crystal & space group & theory & remark & log moment slope with log volume & hydrostatic bulk modulus [GPa] \\
\hline
tetragonal intermetallic NiPt$_{8}$ & I4/mmm, no. 139 & r2SCAN & - & 1.42 & 243 \\
Zr2Cu2In & P42/mnm & r2SCAN & - & 1.67 & 122 \\
tetragonal Ba$_{2}$ScAg$_{3}$Sb$_{4}$ (barium scandium silver antimonide) & P-4m2, no. 115 & r²SCAN+rVV10 & - & -2.13 & 53.8 \\
orthorhombic AgCuF$_{5}$ (silver copper fluoride) & Cmcm, no. 63 & r²SCAN+rVV10 & - & 0.15 & 38.7 \\
hexagonal intermetallic Ti$_{2}$Pd$_{2}$GaAl & P-6m2, no. 187 & r2SCAN & - & 2.81 & 143 \\
tetragonal intermetallic La$_{12}$In$_{3}$Al & P4/mmm, no. 123 & r2SCAN & - & 12.6 & 36.3 \\
tetragonal YTiGe (yttrium titanium germanide) & P4/nmm, no. 129 & r2SCAN & - & 0.41 & 91.8 \\
hexagonal EuAuAs (europium gold arsenide) & P6$_{3}$/mmc, no. 194 & r2SCAN & - & 0.03 & 62.4 \\
orthorhombic intermetallic Ca$_{5}$Cu & Pmma, no. 51 & r2SCAN & - & -0.40 & 19.9 \\
FeNbTe2 & P21/c & r²SCAN+rVV10 & - & 0.59 & 31.2 \\
hexagonal CrTa$_{3}$S$_{6}$ (chromium tantalum sulfide) & P6$_{3}$22, no. 182 & r2SCAN & - & 1.20 & 87.7 \\
Sm2Co17H3 & R-3m & r2SCAN & 4f moments left out & 0.75 & 174 \\
monoclinic intermetallic Y$_{2}$Sc & C2/m, no. 12 & r2SCAN & - & 0.36 & 45.0 \\
orthorhombic Sc$_{6}$AgTe$_{2}$ (scandium silver telluride) & Pnma, no. 62 & r2SCAN & - & 3.48 & 71.3 \\
MnCr3Te8 & R-3m & r²SCAN+rVV10 & - & 0.46 & 33.3 \\
LaCr6S8 & R-3 & r2SCAN & - & 0.54 & 64.5 \\
monoclinic Gd$_{2}$CoGe$_{2}$ (gadolinium cobalt germanide) & C2/m, no. 12 & r2SCAN & - & 0.19 & 83.6 \\
La4P2Se & R-3m & r²SCAN+rVV10 & - & 0.33 & 56.0 \\
rhombohedral Ni$_{2}$CrTi$_{3}$(PO$_{4}$)$_{6}$ & R3, no. 146 & r²SCAN+U & - & 0.05 & 144 \\
tetragonal Ni$_{6}$GaSi (nickel gallium silicide) & P4/mmm, no. 123 & r2SCAN & - & 1.30 & 220 \\
LaNbGe & P4/nmm & r2SCAN & - & 1.04 & 71.6 \\
monoclinic intermetallic Ba$_{8}$Sr$_{2}$Ca & C2/m, no. 12 & r2SCAN & - & 0.45 & 9.3 \\
hexagonal Zr$_{3}$CoNiAuAl$_{3}$ & P-6, no. 174 & r2SCAN & - & 19.8 & 140 \\
La2YIr & Pnma & r2SCAN & - & 3.11 & 41.7 \\